compound, symmetry, case, functional, remark, theoretical band gap Eg [eV], expt.
TeSe2, C2, uniaxial strain ε = -0.8% along [010], rVV10, doubtful: it relaxed to a cell whose proportions differ from the given one's by over 8%, 0.36, -
MgCd2S3, I-4m2, "uniaxial strain ∥ [001]: +1.5%, transverse dimensions constant", TASK, -, 3.26, -
LaAs2, P21/c, -, r2SCANh, -, 0.57, -
CuYSe2, P3m1, -, HSE, -, 1.39, -
ZrPd, P4/nmm, -, HSE, -, 0.00, -
InPS3, C2/m, -, HSE06+D3(BJ), -, 0.95, -
CuAlSTe, Cc, "biaxial ε∥ = +1%, (001) plane", GW (G0W0@r2SCAN), -, 2.15, -
SrGeTeO6, P312, fixed SrSnTeO6 cell, B3LYP, -, 4.23, -
Y2CuZn, P4/mmm, -, HSE, -, 0.00, -
YLaNi4Ga2, P-6m2, -, r2SCAN+rVV10, -, 0.00, -
MoO3, P-421m, -, AM05, -, 1.12, "MoO3 (α, orthorhombic): band gap = 3.0 eV (bulk, approximate value)"
Ti2SnPtS8, P3m1, -, r2SCAN+rVV10, -, 0.39, -